DFT results

r²SCAN+rVV10 predicts that the reaction Hf(NMe2)4 → Hf(NMe2)3* + NMe2* (Hf(NMe2)4 = tetrakis(dimethylamido)hafnium) at a full inhibitor layer of butylphosphonic acid (bound by BuPO3H2 → PC4H10O3* + ½ H2; 5.7 per nm²) on clean ruthenium (0001) surface (A = 1.57 nm² per cell) (remark: not checked against measurements; a structure isn't fully relaxed; a surface atom is drawn up, over an unknown barrier; from a constrained structure, not a true saddle; the reference layer relaxed to a lower form) has an energy of the transition state with respect to the separated reactants of 5.99 eV, an E_TS − E_IS, with the adsorbed state as initial state (IS) of 6.66 eV and a ΔE_TS = E_TS(with inhibitor) − E_TS(without inhibitor), best site on each surface of 9.19 eV.
HSE06 on r²SCAN geometries gives an O atom (bonded to 2 Ga and 1 Zn at 1.83 to 1.96 Å) in amorphous phase of In-Ga-Zn-O with 1:1:4 cation stoichiometry (no defects, quench #2) (remark: such values missed their lab check; a learned potential made the glass) a ¹⁷O quadrupolar coupling constant C_Q of 4.99 MHz.